{"formula": "Ba-Sr-Ca compound Ba3SrCa4", "sg": "Im-3m", "xc": "r2SCAN", "energy of formation [eV per atom]": 0.02}
{"formula": "Sc3BN", "sg": "Cmcm", "xc": "r2SCAN", "energy of formation [eV per atom]": -1.02}
{"formula": "Fe2Ga3N5 (iron gallium nitride)", "sg": "Imm2", "xc": "r2SCAN", "energy of formation [eV per atom]": -0.40}
{"formula": "Sc3ZrNb2N6 (scandium zirconium niobium nitride)", "sg": "Cmcm", "xc": "r2SCAN", "energy of formation [eV per atom]": -1.91}
{"formula": "SiS2", "sg": "Ibam", "xc": "HSE06", "energy of formation [eV per atom]": -0.76}
{"formula": "BeMoO4 (beryllium molybdenum oxide)", "sg": "I-4", "xc": "r2SCAN", "energy of formation [eV per atom]": -2.36}
{"formula": "Mg8Ti3NbCO7N4", "sg": "P3m1", "xc": "r2SCAN", "energy of formation [eV per atom]": -2.37}
{"formula": "In2AsP", "sg": "Cmmm", "xc": "r2SCAN+rVV10", "energy of formation [eV per atom]": -0.28}
{"formula": "Au-Hg-Cd compound AuHgCd2", "sg": "I4/mmm", "xc": "r2SCAN", "energy of formation [eV per atom]": -0.07}
{"formula": "MgPd3B (magnesium palladium boride)", "sg": "R-3c", "xc": "r2SCAN", "energy of formation [eV per atom]": -0.47}
{"formula": "Au-Be compound Au2Be", "sg": "Pnnm", "xc": "r2SCAN", "energy of formation [eV per atom]": -0.03}
{"formula": "delafossite CuCoO2", "xc": "r2SCAN+U+rVV10", "energy of formation [eV per atom]": -1.04}
{"formula": "CaMg2Rh", "sg": "Pnma", "xc": "r2SCAN", "energy of formation [eV per atom]": -0.39}
{"formula": "BiSnTe (bismuth tin telluride)", "sg": "P-3m1", "xc": "r2SCAN", "energy of formation [eV per atom]": -0.09}
{"formula": "Sr3Ca2Ge2N6", "sg": "C2/m", "xc": "r2SCAN", "energy of formation [eV per atom]": -0.88}
{"formula": "Fe9Ga2Ge3Te8", "sg": "P3m1", "xc": "r2SCAN", "energy of formation [eV per atom]": -0.11}